Computed values

Compound	Symmetry	Theory	Result
Ni2In-type dicobalt germanide	-	time-dependent r2SCAN	main EELS peak energy (TDDFT) 22.2 eV
Na4Cu3FeO8	No. 166	HSE06, on the structure from r2SCAN+U	optical permittivity ε_opt 6.50